Calculated properties

Ba4In2O7 (space group P21/c, monoclinic) by DFT-r2SCAN -> volume 18.2 Å³/atom